Simulation summary

Ba1 O3 Pd1 (space group P63mc), valence-band holes / r2SCAN + spin-orbit coupling / highest power factor over relaxation time (300 K) 19 ×10¹⁰ W/(m K² s) / highest power factor over relaxation time (600 K) 30 ×10¹⁰ W/(m K² s) / highest power factor over relaxation time (900 K) 38 ×10¹⁰ W/(m K² s)
Hg1 P2 (space group P63/mmc), valence-band holes / r2SCAN + spin-orbit coupling (remark: The undoped crystal's own electrons and holes change the coefficient by 10 μV/K or more up to 10¹⁹ per cm³ at 600 K and up to 10²⁰ at 900 K, and the second set's often at heavier doping and lower temperature too. Those values, of which some even have their sign reversed, hang on the gap, and on giving electrons and holes the same relaxation time. r2SCAN usually makes a gap too narrow. HSE06 gives these bands a gap of 0.27 eV) / highest power factor over relaxation time (with a coefficient of at least 100 microvolt per K, 300 K) 60 ×10¹⁰ W/(m K² s)
N8 O6 P6 Sr3 (space group P-3), electrons as charge carriers / r2SCAN + spin-orbit coupling / highest power factor over relaxation time (with a coefficient of at least 100 microvolt per K, 300 K) 3.2 ×10¹⁰ W/(m K² s)
Ag1 In1 P2 Se6 (space group P-31c), electrons as charge carriers / r2SCAN + spin-orbit coupling (remark: The undoped crystal's own electrons and holes change the coefficient by 10 μV/K or more up to 10¹⁸ per cm³ at 900 K, and the second set's often at heavier doping and lower temperature too. Those values hang on the gap, and on giving electrons and holes the same relaxation time. r2SCAN usually makes a gap too narrow. HSE06 gives these bands a gap of 1.42 eV) / highest power factor over relaxation time (with a coefficient of at least 100 microvolt per K, 300 K) 1.9 ×10¹⁰ W/(m K² s) / highest power factor over relaxation time (with a coefficient of at least 100 microvolt per K, 600 K) 5.1 ×10¹⁰ W/(m K² s) / highest power factor over relaxation time (with a coefficient of at least 100 microvolt per K, 900 K) 11 ×10¹⁰ W/(m K² s)